| compound | system | functional | remark | result |
|---|---|---|---|---|
| low-density amorphous InGaZnO4 (5.24 g/cm³) | In atom (bonded to 5 O at 2.05 to 2.20 Å), defect-free, quenched sample 4 | LAK on r2SCAN geometries | such values missed their lab check, which had only other elements; a learned potential made the glass | ¹¹⁵In C_Q -153 MHz |
| F on O's site in amorphous In-Zn oxide (In:Zn = 1:1) | at an O site originally bonded to Zn at 1.93 Å, In at 2.11 Å, In at 2.13 Å, In at 2.62 Å, Fermi level at the conduction band minimum, against ½F2 and ½O2 | HISS | a learned potential made the glass; not checked against measurements; one site in one model | E^f (q = +1) -0.83 eV; E^f (q = -1) 1.60 eV |